CrOCl, sheet, uniaxial strain ε_yy = -1%, y in-plane and ⊥ shortest lattice vector by DFT (r2SCAN) -> IP 6.4 eV